DFT results

formula & symmetry & case & functional & remark & result \\
\hline
RhSbV & F-43m, No. 216 & - & PBEsol & - & volume 18.0 Å³/atom \\
NbTi3O8 & C2/m & neutral Ti vacancy (site 2 of 2), 36-atom cell, from the pure elements & MACE-MPA-0 (machine-learned potential) & - & formation energy 5.83 eV \\
(110)-oriented TeY$_{5}$ surface & P4/mmm, No. 123 & slab thickness = 8.0 Å & N12 & - & work function 2.80 eV \\
MgAg14Al & Amm2 & neutral H interstitial, 32-atom cell, from the pure elements & r2SCAN & doubtful: it includes the strain energy of another functional's geometry & formation energy 0.73 eV \\
Ba3Ca & P4/mmm & neutral Ba vacancy (next to 12 Ba and 2 Ca), 32-atom cell & r2SCAN & - & mean outward shift of the defect site's first shell of neighbours -0.013 Å; largest shift of a host atom 0.280 Å \\
MnRhCoGa & F-43m & V substituting for Mn, 1 in 8 & OFR2 & - & density of states within about 0.4 eV of the Fermi level 0.442 states/eV per atom; spin polarisation near the Fermi level 64.94 %; net spin moment of the cell 30.55 μB; largest spin moment on one atom 3.238 μB \\
ordered Hf$_{0.5}$Ti$_{0.5}$Te$_{2}$ & Imma, No. 74 & - & PBEsol & - & lowest optical phonon at the zone centre (negative if imaginary) 52.87 cm⁻¹ \\
ordered MgSn$_{0.5}$Si$_{0.5}$N$_{2}$ & P2$_{1}$, No. 4 & C at the N position (C$_\text{N}$) (site 4 of 4), on 1 of 16 sublattice sites & optB88-vdW & - & net spin moment of the cell 0.999 μB; largest spin moment on one atom 0.329 μB \\